| Formula | Symmetry | Case | experiment | Method | ΔEf [eV atom⁻¹] |
|---|---|---|---|---|---|
| NbTe2 (niobium ditelluride) | R3m, #160 | - | - | r2SCAN+rVV10 | -0.54 |
| Sc2FeRh5B2 | P4/mbm | - | - | r2SCAN meta-GGA | -0.81 |
| NaBa16Ag7Sc8O32 | I4/mmm, #139 | - | - | r2SCAN meta-GGA | -2.73 |
| BaSc17B36 | R-3m, #166 | no spin | - | r2SCAN meta-GGA | -0.76 |
| D8m Cr5Si3 | - | - | formation enthalpy = -211.4 kJ/mol (tetragonal) | r2SCAN meta-GGA | -0.19 |
| rock-salt YBi | Fm-3m | - | formation enthalpy = -44 kcal/mol, or -0.954 eV/atom (NaCl type) | r2SCAN+rVV10 | -1.14 |
| AgCoS2 | R-3m, #166 | - | - | r2SCAN meta-GGA | -0.40 |
| Ag2CdGeTe2S2 | C2, #5 | - | - | r2SCAN+rVV10 | -0.28 |
| Sr2Ti3O8 | C2/m, #12 | - | - | HSE06 hybrid DFT | -3.23 |
| Mg3Ta2O8 | I41/a, #88 | - | - | HSE06 hybrid DFT | -2.88 |
| Ca7Mg4PdO12 | P3m1, #156 | - | - | PBE0 | -2.65 |
| YCuW2O8 | P2/c, #13 | no spin | - | HSE06 hybrid DFT | -2.29 |
| LiAgGa2 | F-43m | - | - | r2SCAN+rVV10 | -0.13 |
| Al8GeO14 | Pmc21, #26 | - | - | r2SCAN meta-GGA | -3.02 |
| RbInBi | P4/nmm | - | - | r2SCAN+rVV10 | -0.38 |
| U2Ni2Sn | P4/mbm, #127 | - | - | r2SCAN meta-GGA | -0.27 |
| Ba3V2O8 (barium orthovanadate) | R-3m, #166 | - | - | HSE06 hybrid DFT | -2.98 |
| W15Mo16Mn | F-43m, #216 | - | - | r2SCAN meta-GGA | 0.01 |
| Tb5ZnS4 | I4/m, #87 | - | - | r2SCAN meta-GGA | -1.93 |
| Sc2TeSe | R3m, #160 | - | - | r2SCAN meta-GGA | -1.57 |
| Bi2Sn3Te2S4 | R-3m, #166 | - | - | r2SCAN+rVV10 | -0.38 |
| Pt9Ag17Cd | R3m | no spin | - | r2SCAN meta-GGA | -0.07 |
| FeCd11As24 | C222, #21 | - | - | r2SCAN+rVV10 | -0.09 |
| Zr3Pt3Sb4 | I-43d, #220 | - | - | r2SCAN meta-GGA | -0.91 |